Simulation summary

With r2SCAN+rVV10, we obtain for Ba4AsSe2 in Cmcm a Se 4p PDOS per atom integrated over occupied states of 5.4 and a centroid of the occupied Se 4p PDOS (E_VBM = 0) of -3.44 eV.
With r2SCAN with HSE06 band edges, we obtain for Hf on Mg's site in Mg2HfO4 in C2/m (in the growth that favours it most) (remark: further charges may be stable) a formation energy (charge +2, Fermi level at VBM) of -7.83 eV, a formation energy (charge +1, Fermi level at VBM) of -3.53 eV and a formation energy (charge 0, Fermi level at VBM) of 1.75 eV.
Calculations on sodium bifluoride in R-3m (T = 300 K) with r2SCAN yield a frequency at 50% cumulative lattice thermal conductivity of 79 cm^-1.
Calculations on Y2CoIr3 in R-3m with r2SCAN yield an EFG asymmetry parameter η at the Y site of 0.13 and an EFG asymmetry parameter η at the Co site of 0.19.
With r2SCAN, we obtain for α-bismuth triborate (T = 300 K) an intragranular κ_lat along the a axis (grain size 100 nm) of 6.9 W/(m K), a b-axis lattice thermal conductivity of a single 100 nm grain of 3.0 W/(m K) and a lattice thermal conductivity along the c axis within a single 100 nm grain of 2.7 W/(m K).
Calculations on Mg-site Mn in Mg3Te2Se in Cc (Wyckoff site 4a, (x, y, z) = (0.03, 0.42, 0.02), atomic chemical potentials minimizing the defect formation energy) with r2SCAN+rVV10 with HSE06 band edges (remark: further charges may be stable) yield a formation energy ΔE_f with the Fermi level at the center of the bandgap of 0.14 eV.
Calculations on BaRuSbO6 in P312 with r2SCAN yield a single-axis rms displacement u_rms (Ba, 0 K) of 0.039 Å, a single-axis rms displacement u_rms (Ru, 0 K) of 0.032 Å, a single-axis rms displacement u_rms (Sb, 0 K) of 0.032 Å and a single-axis rms displacement u_rms (O, 0 K) of 0.057 Å.
With r2SCAN, we obtain for SrCaLa2Pt in P4/mmm an EFG asymmetry parameter η at the La site of 0.27.
Calculations on alpha′-gallium(III) sulfide in Cc with r2SCAN yield a u_rms(Ga) along a at 298 K of 0.099 Å, a Ga rms displacement from equilibrium along b, ⟨u_b²⟩^(1/2), at 298 K of 0.099 Å, an rms displacement of Ga along c at 298 K of 0.094 Å, a u_rms(S) along a at 298 K of 0.101 Å, a S rms displacement from equilibrium along b, ⟨u_b²⟩^(1/2), at 298 K of 0.101 Å and an rms displacement of S along c at 298 K of 0.104 Å.
With r2SCAN+rVV10 with HSE06 band edges, we obtain for Mn on Ca's site in BaCa5Te6 in C2/m (site 2d at 0 0.5 0.5, in the growth that favours it most) a formation energy (charge +2, Fermi level at VBM) of 0.98 eV, a formation energy (charge +1, Fermi level at VBM) of 0.53 eV and a formation energy (charge 0, Fermi level at VBM) of 0.60 eV.
Calculations on Fe3NiAs4 in Pm with r2SCAN + SOC yield an orbital moment of Ni with magnetisation in the [0.41 0 1] direction of -0.003 μ_B.
With r2SCAN, we obtain for Cs2NaAu3(CN)6 in P63/mmc an electron polaron mass of 0.81 m0.
Calculations on Ba6PtCu in R-3 with r2SCAN yield an EFG V_zz (Cu) of 0.54 ×10²¹ V/m², an EFG asymmetry parameter η at the Cu site of 0.00, a Cu quadrupolar coupling magnitude of 2.90 MHz and a highest NQR transition frequency for Cu of 1.45 MHz.
Calculations on GeS(100) (Pnma) on a Bi2O3(010) (P21/c) substrate with r2SCAN+rVV10 with HSE06 band edges (remark: this method missed its lab check) yield an electron barrier from Bi2O3 into GeS of 0.71 eV.
Calculations on tavorite-type iron fluorosulfate in C2/c (T = 300 K) with r2SCAN+U yield a 4ph percentage of the scattering rate of heat-carrying modes of 8 and a percentage of κ_lat carried by phonon coherences of 7.
Calculations on BSeF in P3m1 (T = 300 K) with r2SCAN+rVV10 yield a lattice component of thermal conductivity (κ_l) of 18 W/(m K), a phonon thermal conductivity κ_ph in grains of size 100 nm of 9.1 W/(m K) and a heat-capacity-weighted mean anharmonic linewidth relative to frequency (%) of 1.1.
Calculations on SnGeTe2 in Pm with r2SCAN+rVV10 yield a single-axis rms displacement u_rms (Sn, 0 K) of 0.044 Å, a single-axis rms displacement u_rms (Ge, 0 K) of 0.052 Å and a single-axis rms displacement u_rms (Te, 0 K) of 0.042 Å.
Calculations on SrSi6N8 in Imm2 with r2SCAN (remark: signs depend on the cell's orientation) yield a r13 (electronic contribution) of -0.13 pm/V.
With r2SCAN+rVV10, we obtain for Fd-3m Mg2GeO4(110) on Amm2 BaTiO3(010) an interface dipole of 0.57 eV.
Calculations on NaPbAuS2 in P2/c with r2SCAN+rVV10 yield an EFG V_zz (Au) of -59.3 ×10²¹ V/m², an EFG asymmetry parameter η at the Au site of 0.12, an Au quadrupolar coupling magnitude of 785 MHz and a highest NQR transition frequency for Au of 393 MHz.
Calculations on GaN with an amorphous Nb0.6La0.4O2.1 overlayer with r2SCAN (remark: a learned potential made the glass) yield a density of the insulating layer of 5.066 g/cm³ and an electronic contribution to the insulator's dielectric constant of 4.184.
Calculations on a NiAl(111) (Pm-3m)/Bi4Ge3O12(110) (I-43d) Schottky contact with r2SCAN+rVV10 with HSE06 band edges (remark: this method failed a lab check: a barrier's change between two metals on one substrate) yield an n-type Schottky barrier of 1.34 eV.
Calculations on Nb2CoAl3 in P63/mmc with r2SCAN + SOC yield a magnetic anisotropy constant K of 0.31 MJ/m³ and a magneto-crystalline anisotropy energy E_MCA of 0.17 meV per magnetic atom.
Calculations on HgCd2F6 in P42/mnm with r2SCAN yield an EFG V_zz (Hg) of 12.9 ×10²¹ V/m², an EFG asymmetry parameter η at the Hg site of 0.01, a Hg quadrupolar coupling magnitude of 120 MHz and a highest NQR transition frequency for Hg of 60.2 MHz.